First-principles data

F-passivated 2×1 Si(100) surface with each dimer atom capped by a single F, one impact of a neutral 35 eV Ar atom, incident along the normal, on a line that passes 1.31 Å from Si 2.5 Å below the top and 0.63 Å from Si 3.9 Å below the top, slab at 0 K, depths below the host's highest atom, negative above it
functional: r2SCAN molecular dynamics
remark: one trajectory, not a mean
distance of the incident particle from the nearest target atom 1 fs into the simulation: 3.23 Å
distance of the incident particle from the nearest target atom 6 fs into the simulation: 2.77 Å
distance of the incident particle from the nearest target atom 11 fs into the simulation: 2.40 Å
distance of the incident particle from the nearest target atom 16.1 fs into the simulation: 2.18 Å
distance of the incident particle from the nearest target atom 21.2 fs into the simulation: 2.19 Å
distance of the incident particle from the nearest target atom 26.3 fs into the simulation: 2.44 Å

pristine platinum (111) surface, one impact of a neutral 6.8 eV Xe atom, target at 0 K, bombarded at 45° to the normal, line of incidence 1.31 and 1.61 Å from two Pt atoms in the top surface plane, depth zero at the highest host atom, negative on the vacuum side
functional: r2SCAN molecular dynamics
remark: one trajectory, not a mean
distance of the incident particle from the nearest target atom 129.2 fs into the simulation: 2.29 Å
distance of the incident particle from the nearest target atom 135 fs into the simulation: 2.30 Å
distance of the incident particle from the nearest target atom 191.3 fs into the simulation: 2.96 Å
distance of the incident particle from the nearest target atom 243.1 fs into the simulation: 3.29 Å
distance of the incident particle from the nearest target atom 294.7 fs into the simulation: 4.00 Å
distance of the incident particle from the nearest target atom 346.7 fs into the simulation: 4.67 Å

bare W(100), one impact of a neutral 15 eV He atom, incident along the normal, on a line that passes 1.27 Å from W at the top and 1.01 Å from W 1.5 Å below the top, slab at 0 K, depths below the host's highest atom, negative above it
functional: r2SCAN molecular dynamics
remark: one trajectory, not a mean
distance of the incident particle from the nearest target atom 17.3 fs into the simulation: 1.16 Å
distance of the incident particle from the nearest target atom 23.8 fs into the simulation: 2.18 Å
distance of the incident particle from the nearest target atom 29.1 fs into the simulation: 2.55 Å
distance of the incident particle from the nearest target atom 31.6 fs into the simulation: 2.94 Å
distance of the incident particle from the nearest target atom 36.7 fs into the simulation: 3.93 Å